First-principles data

compound  space group  case  method  average volume per atom [Å³ per atom]
Ir4Pd  I4/m  -  PET-OMat-S (machine-learned potential)  14.6
Al2In3P2Sb3  R3m, rhombohedral  uniaxial [1-100] strain of +3%  HSEsol  28.5
CaCl8Sr3  I4/mmm, tetragonal  -  HSE06  27.8
PtRh3  Pmm2  -  r2SCAN+SOC  14.2
AlAs2BGaInN2  P1, triclinic  -  HISS  15.6
Cl6KPb2Tl  R3, rhombohedral  biaxial ε_∥ = +3%, (10-10) plane  r2SCAN  34.2
HgCd2S2Te  P3m1  -  SG4  27.9
Mg2PbSnS4  Pmm2  -  r2SCAN  22.0
SrLaYAg  P4mm  -  PET-OMat-S (machine-learned potential)  33.7
Ag2Ru5  I4/mmm, tetragonal  -  N12  14.5
KCaBiI6  P312  -  PBEsol  45.0
S4ScY3  Pm-3m, cubic  -  PBEsol  19.6